Calculated properties

We ran PBE+D3(BJ) on AlB3N3As (P3m1) and found that its ΔHf is -0.8 eV atom⁻¹.